{"formula": "CsCl-type MnNi", "case": "sheared by +1.5% between the [001] and [110] axes", "xc": "LDA", "magnetization M [Bohr magnetons per atom]": 2.05}
{"formula": "Ti6GaPb", "sg": "P-6m2", "case": "at 2 GPa", "xc": "LDA", "remark": "doubtful", "density of states within about 0.2 eV of the Fermi energy [states/eV per atom]": 0.865}